{"compound": "clean (-111)-oriented monoclinic HfO2 surface", "system": "surface Hf atom (bonded to 6 O, and to N of the adsorbate; 0.9 Å below the adsorbate-free surface's top heavy atom) beside reacted SiMe2(NMe2)2 (split into C4H12NSi (on Hf and O) and C2H6N (on Hf)), surface concentration Γ = 0.76 nm⁻²", "method": "r2SCAN ΔSCF on r2SCAN+rVV10 geometries", "remark": "its lab check passed, but had no case like this; other products may be lower; less sure for a transition metal in a compound", "Hf 4f7/2 core-level shift with respect to the substrate line [eV]": 0.27, "Hf 4f7/2 core-level shift excluding final-state screening, relative to the same line of the substrate [eV]": 0.27, "final-state contribution to the Hf 4f7/2 core-level shift relative to the substrate peak [eV]": 0.00}